When the gas-phase dissociative electron attachment e⁻ + WCl5(NHtBu) → WCl5⁻ + NHtBu is calculated with ωB97M-V//ωB97X-D3(BJ) (remark: not checked against measurements; far from the other functionals), the 0 K thermochemical threshold energy is -1.58 eV.

We ran HSE06 on r2SCAN+rVV10 geometries on strontium- and silicon-codoped wurtzite GaN, with 25% and 25% of cation sites occupied, respectively (stress-free, one quasi-random Ga24Sr12Si12N48 cell, lowest unconstrained path found for polarization reversal in 48 formula units) (remark: not checked against measurements; the saddle is unconfirmed) and found that its polarisation switching barrier is 17.9 meV per formula unit.

We ran r2SCAN on HSE06 geometries on the Kᵢ–Ge_Si complex in α-quartz silica (charge 0, spin 1/2, about C1 symmetry, nucleus: Ge with 4 O at 1.83 to 1.90 Å, part of the defect and with the most spin) (remark: this charge is never the stable one; the isotropic part lacks core polarization) and found that its isotropic component of the germanium-73 hyperfine tensor is -793 MHz and its ⁷³Ge axial hyperfine parameter b (defined by A∥ = a + 2b) is -12.9 MHz.

When an O atom (bonded to 3 Al at 1.80 to 1.83 Å; 4.6 Å from the defect's centre; 0.2 Å into the amorphous Al2O3 from the interface) at an O vacancy (charge 0; 2.2 Å into the amorphous InGaZn4O7 from the interface) in a stack of amorphous Al₂O₃/amorphous InGaZn₄O₇ heterostructure is calculated with DFT-HSE06 (remark: one small model of the interface), the IAO atomic charge of oxygen in the electronic ground state is -0.91 e.

When reacted tBuOH (split into C4H9O (on Si) and H (on Ge)) on H-terminated Si₀.₅Ge₀.₅(100)-(2×1) (one H per dimer atom) (coverage 0.82 per nm²) is calculated with r2SCAN on r2SCAN+rVV10 geometries (remark: one random arrangement of the alloy; other products may be lower), the adsorbate-induced vacuum level shift relative to the adsorbate-free surface is -0.40 eV.

We ran PBEsol on HSE06 geometries on the N_O–Al_Ge complex in hexagonal germanium dioxide (charge +1, spin 1/2, about C1 symmetry) and found that its summed spin population Σρ(Al) is 0.00 electrons, its summed spin population Σρ(Ge) is 0.02 electrons, its summed spin population Σρ(N) is 0.61 electrons and its summed spin population Σρ(O) is 0.37 electrons.

When the gas-phase abstraction Ti(CH3CH(CH3)O)4 + CH3 → Ti(CH3CH(CH2)O)(CH3CH(CH3)O)3 + CH4 is calculated with transition-state theory with Eckart tunneling on ωB97M-V//ωB97X-D3(BJ) (remark: not checked against measurements), the log10(k∞/cm³ molecule⁻¹ s⁻¹) at 100 °C is -20.1, the log10(k∞/cm³ molecule⁻¹ s⁻¹) at 200 °C is -18.9, the log10(k∞/cm³ molecule⁻¹ s⁻¹) at 300 °C is -18.0 and the log10(k∞/cm³ molecule⁻¹ s⁻¹) at 400 °C is -17.3.

We ran HSE06 on r2SCAN geometries on a Zn atom (bonded to 6 O; 3.60 Å from the defect) at interstitial H (charge -1; as H on metal; nearest metals Ga at 1.5 Å, Zn at 2.4 Å, Ga at 2.5 Å, Ga at 2.9 Å and Ga at 3.3 Å) in amorphous gallium zinc oxide with an atomic Ga:Zn ratio of 2:1 (remark: such values missed their lab check; a learned potential made the glass; usually not the lowest form at this charge) and found that its ⁶⁷Zn quadrupole coupling C_Q (eQV_zz/h) is -24.6 MHz.